Q: What does r2SCAN+rVV10 give for monoclinic gallium telluride?
A: The heat of formation is -0.42 eV atom⁻¹.
Measurements on it find a formation enthalpy of -78.8 kJ/mol (298 K, calorimetry).

Q: What does DFT (r2SCAN) give for strontium orthosilicate (Sr<sub>2</sub>SiO<sub>4</sub>) (Pnma)?
A: The magnetic moment per atom is 0.00 μB per atom.

Task: estimate the hybrid DFT (HSE06) result for CsRbCd2Cl6 (Pmn21).
Answer: computed VBM–CBM gap 3.35 eV

Task: estimate the DFT (r2SCAN) result for Hf<sub>2</sub>BBi<sub>2</sub> (R-3m).
Answer: modulus of rigidity 20 GPa and Young's modulus 51 GPa

Task: estimate the DFT (r2SCAN) result for ordered Ba<sub>0.5</sub>Ca<sub>1.5</sub>La<sub>3</sub>Sc<sub>2</sub>Mg<sub>3</sub>Ge<sub>5</sub>H<sub>3</sub> (P4mm).
Answer: volume per atom 21.4 Å^3/atom

Task: estimate the DFT (r2SCAN) result for the (100) Aurivillius-phase calcium bismuth tantalate surface (Cmc2<sub>1</sub>).
Answer: specific surface energy 0.78 J/m^2

Q: What does DFT (r2SCAN) give for Fe<sub>2</sub>RhSi<sub>6</sub> (Cmmm) (spin polarization neglected)?
A: The volume per atom is 13.0 Å^3/atom.

Q: What does HSE06+D3 give for Ge<sub>7</sub>Se<sub>12</sub>Cl<sub>4</sub> (P-4)?
A: The heat of formation is -0.47 eV atom⁻¹.

Task: estimate the DFT (r2SCAN) result for Sr4PbO6 (R-3c).
Answer: ρ<sub>calc</sub> 6.15 g/cm3, ΔE vs. competing phases 36 meV per atom and atomization energy per atom 4.95 eV atom⁻¹

Task: estimate the DFT (r2SCAN) result for Cs2Pd9Pt4Rh2Te30 (P-31m).
Answer: magnetic moment per atom 0.00 μB per atom

Q: What does hybrid DFT (HSE06) give for Zn4Mn3Ti3O16 (R32)?
A: The heat of formation is -2.17 eV atom⁻¹.

Task: estimate the r2SCANh result for Sr3WO6 (R-3).
Answer: volume per atom 14.8 Å^3/atom